- Y2CoZn (Fm-3m), neutral Co-on-Zn antisite, 32-atom cell, from the pure elements: r²SCAN (remark: doubtful: the cells may be in different spin or electronic states, so their differences needn't come from the stated change) defect formation energy -2.34 eV
- Ag7In3 (C2/m), (110) surface, 8.1 Å film: HISS calculated band gap 0.00 eV
- Al16Rh7Ti6 (Fm-3m, No. 225), germanium-on-aluminum substitution (9-fold site), 1 in 16: GGA-PBEsol density of states within about 0.4 eV of the Fermi level 0.506 states/eV per atom
- BaNi4O8 (R-3m): r2SCAN+rVV10 (remark: doubtful: the cell's symmetry or starting geometry may have kept it from a lower structure) density of states within about 0.4 eV of the Fermi level 0.389 states/eV per atom, spin polarisation near the Fermi level 13.75 %, largest spin moment on one atom 1.647 μB
- IrCrTi2 (Fm-3m, No. 225), (1 1 0) surface plane, 4.3 Å film: r²SCAN mean distance to the nearest neighbour 2.571 Å, distance between the film's outermost nuclei 2.364 Å, shortest distance between two atoms 2.528 Å
- VAg2LiS3Se (Cm, No. 8): r²SCAN hole mass (harmonic mean over directions) 0.733 m_e, median energy of the optical transitions 4.485 eV, energy of mixing from Ag3VS3Se and Li3VS3Se in the R3m structure -11.65 meV/atom
- Zn2SrF6 (P-31m, No. 162), (11-20) surface plane, 5.3 Å film: HSE calculated band gap 6.97 eV
- In11PdLa3 (P4/mmm, No. 123): BEEF-vdW density of states within about 0.4 eV of the Fermi level 0.517 states/eV per atom
- Al10Nb3Ti3 (Cmmm, No. 65), neutral vacant aluminum site (next to 6 Al, 2 Nb and 4 Ti), 32-atom cell: r²SCAN density of states within about 0.4 eV of the Fermi level 0.540 states/eV per atom
- CrAg2Br6 (R-3, No. 148), freestanding sheet, 2 layers: MGGAC density of states within about 0.2 eV of the Fermi level 0.732 states/eV per atom, spin polarisation near the Fermi level 69.69 %, largest spin moment on one atom 3.028 μB
- CdCaPH (P63mc, No. 186): GGA-PBEsol energy of formation -0.61 eV/atom
- beta-ditantalum nitride, oxygen-on-nitrogen substitution (site 2 of 2), 11.1% O: r²SCAN density of states within about 0.4 eV of the Fermi level 0.389 states/eV per atom